DFT results

Compound & Symmetry & expt. & Method & Result \\
\hline
iron oxide Fe2O3 & Pmma, no. 51 & Fe2O3 (hematite, R-3c): density 5.26 g/cm³ (from specific gravity) & r2SCAN+U & density 4.76 g/cm³; energy above competing phases 80 meV/atom \\
yttrium rhodium boride YRh2B & Pnma, no. 62 & - & r2SCAN & density 8.76 g/cm³; energy above competing phases 192 meV/atom; cohesive energy 5.92 eV/atom; states at Fermi level 0.56 per eV per atom \\
Na2TeBr6 & P-31m, no. 162 & - & HSEsol & calculated band gap 2.99 eV \\
CsCl-type HfIr & - & - & r2SCAN & density 17.64 g/cm³; energy above competing phases 124 meV/atom; cohesive energy 7.67 eV/atom; states at Fermi level 0.84 per eV per atom \\
tungsten palladium silicide W5Pd4Si4 & I4/m, no. 87 & - & PBE & density 12.51 g/cm³; cohesive energy 5.98 eV/atom; states at Fermi level 0.53 per eV per atom \\
MnFeO(PO4) & C2/c, no. 15 & - & r2SCAN+U+rVV10 & net magnetic moment 0.00 μB/atom \\
Cs4PdBr2 & I-42d & - & r2SCAN+rVV10 & volume 42.2 Å³/atom \\
TaO2Cl2 & Cccm, no. 66 & - & r2SCAN+rVV10 & formation energy -2.17 eV/atom \\